Relaxed structures from a DFT study of the gas-phase protolysis TaCl5 + CH3C(O)OH → Ta(CH3C(O)O)Cl4 + HCl

They can include metastable forms and fragments. Learned potentials proposed many of the starting structures.

The reactants' complex (2 C, 5 Cl, 4 H, 2 O and 1 Ta atoms, singlet), relaxed in ωB97X-D3(BJ):
14
pbc="F F F"
Ta 1.375 1.502 -0.271
Cl -0.158 2.865 -1.329
Cl 2.428 -0.234 0.886
Cl 0.307 2.062 1.813
Cl 2.172 0.701 -2.273
Cl 2.994 3.05 0.04
C -1.545 -1.946 -0.383
H -2.383 -2.284 0.239
H -0.804 -2.759 -0.456
H -1.873 -1.689 -1.399
C -0.855 -0.774 0.234
O -0.199 0.017 -0.463
O -0.964 -0.665 1.525
H -0.494 0.154 1.837
